Calculated properties

| crystal | space group | case | method | remark | result |
|---|---|---|---|---|---|
| beta-Si3N4 | P63/m | C on Si's site next to Ti on Si's site, charge -1, spin 1/2, about Cs symmetry, nucleus: Ti with 5 N at 1.93 to 2.42 Å, part of the defect and with the most spin | DD-PBE0 on HSE06 geometries | not checked against measurements | ⁴⁷Ti quadrupolar coupling constant -30.7 MHz |
| SiHCH3* → SiCH3* + H* on the Si-terminated Mo5Si3(110) surface | - | - | r2SCAN+rVV10//rev-vdW-DF2 | not checked against measurements | energy of reaction with all species adsorbed separately -0.32 eV |
| the reaction Ir(CH2CHCH2)3* → Ir(CH2CHCH2)2(CH2CCH2)* + H* on Ir(111) precovered with 7.4 O per nm² | - | 1.61 nm² cell | harmonic transition-state theory on rev-vdW-DF2 | this method missed its lab check on clean surfaces' barriers; the barrier may be far too high, as the path may not begin at the reactant's lowest pose; may be too fast, as any rise to the separated fragments isn't counted | log10 of the forward rate coefficient in s⁻¹ at 200 °C 6.9; log10 of the forward rate coefficient in s⁻¹ at 300 °C 8.0; log10 of the forward rate coefficient in s⁻¹ at 400 °C 8.8 |
| Cu diffusion along the Σ5 (210)[001] symmetric tilt grain boundary in fcc Rh | - | - | r²SCAN | this method missed its lab check | energy difference between substitutional Cu and the most stable state of Cu there 0.00 eV; relative energy of the substitutional Cu–vacancy pair on Rh sites, referenced to the most stable Cu state there 1.14 eV; ΔE of the Cu interstitial or interstitialcy vs. the most stable Cu configuration there 0.30 eV |
| substrate-free Hf0.5Zr0.5O2 film 6 cation layers thick, cut parallel to the (001) plane of the monoclinic P21/c crystal | - | Hf and Zr in alternate planes, 2×1 cell, bare, doped with 1 Mg for Hf and 1 O vacancy per 53 Å² cell, dopants in the second cation layer at the face with the lower vacuum level before doping | LDA on r2SCAN+rVV10 geometries | not checked against measurements | Mg substitution energy, rocksalt MgO consumed and monoclinic HfO2 produced 0.783 eV per Mg; doping-induced shift in the vacuum-level offset (high-E_vac side minus low-E_vac side, as assigned before doping) -0.43 eV |
| HfO2 with the monoclinic P21/c structure and dual cation substitution by Si (6.25%) and Sn (6.25%) | - | stress-free, one quasi-random Hf28Si2Sn2O64 cell | HSE | not checked against measurements | computed bandgap energy (counting any defect levels) 5.52 eV |
| monoclinic HfO2 | P21/c | C on O's site next to S on O's site, charge +1, spin 1/2, on the O site with 3 Hf at a mean 2.08 Å and the O site with 3 Hf at a mean 2.08 Å, about C1 symmetry, nucleus: O with 3 Hf at 2.04 to 2.27 Å, 2.71 Å from the atom with the most spin | PBEsol on HSE06 geometries | - | ¹⁷O isotropic hyperfine coupling constant -5.36 MHz; electron–nuclear dipolar coupling constant T for ¹⁷O (A∥ = A_iso + 2T) -5.23 MHz; eQV_zz/h at the ¹⁷O nucleus 0.75 MHz; N↑ − N↓ in the atom's Voronoi cell 0.037 electrons |
| hydroxylated α-Al2O3(0001), with 15.3 bridging OH per nm² | - | N atom (in C4H13AlNO; bonded to 3 C and Al) of the adsorbed product of the step O-AlH2(NEtMe2)* + H2O → O-AlH(OH)(NEtMe2)* + H2 (earlier: AlH3(NEtMe2) binds at O-H and loses H as H2), coverage 0.73 per nm² | PBEsol ΔSCF on r2SCAN+rVV10 geometries | not checked against measurements; the product may have lower forms | core-level N 1s binding-energy shift (relative to N bonded to 3 C and Al in gaseous AlH3(NEtMe2)) -2.18 eV |